DFT results

Q: What does r²SCAN give for Ta self-diffusion along the Σ7 (321)[-111] symmetric tilt grain boundary in bcc Ta (remark: this method missed its lab check; metastable, as the host can rebuild around the defect)?
A: The migration barrier of the Ta self-interstitial (along [-111]) is 0.54 eV.